Q: What does DFT-r2SCAN give for Rb$_2$OsTaO$_6$ (space group Fm-3m)?
A: The spontaneous magnetization is 0.00 T, the modulus of the electron spin polarization P(E$_F$) is 0.0 % and the energy gain of the FM state over the most stable alternative spin configuration is -183.6 meV per magnetic atom.

Q: What does r²SCAN+rVV10 give for Cs2AgFeCl6 (space group Fm-3m)?
A: The spontaneous magnetization is 0.00 T.

Q: What does r²SCAN+U give for CoCrO(PO$_4$) (space group C2/c)?
A: The spontaneous magnetization is 0.00 T and the energy gain of the FM state over the most stable alternative spin configuration is -17.1 meV per magnetic atom.

Task: estimate the r²SCAN+U result for Cd$_3$Co$_3$Fe$_2$O$_{12}$ (space group Ia-3d).
Answer: spontaneous magnetization 0.25 T

Task: estimate the r²SCAN+U+rVV10 result for Rb$_2$AgFeCl$_6$ (space group I4/mmm).
Answer: spontaneous magnetization 0.00 T

Q: What does DFT-r2SCAN give for Cs$_2$AgCuF$_6$ (space group Fm-3m)?
A: The spontaneous magnetization is 0.00 T.

Q: What does r²SCAN+U give for KCoFe3O7 (space group P3)?
A: The spontaneous magnetization is 0.00 T and the energy gain of the FM state over the most stable alternative spin configuration is -324 meV per magnetic atom.

Task: estimate the DFT-r2SCAN result for hexagonal ReTiBa2O6 (space group #186).
Answer: spontaneous magnetization 0.00 T and energy gain of the FM state over the most stable alternative spin configuration -97 meV per magnetic atom

Task: estimate the r²SCAN+U result for MnVO$_3$ (space group Cc).
Answer: spontaneous magnetization 0.00 T and energy gain of the FM state over the most stable alternative spin configuration -8 meV per magnetic atom

Task: estimate the DFT-r2SCAN result for Ca$_2$Mn$_3$Sb$_2$O$_{12}$ (space group R3) (remark: the magnetic order is undecided).
Answer: spontaneous magnetization 0.00 T and energy gain of the FM state over the most stable alternative spin configuration -15.5 meV per magnetic atom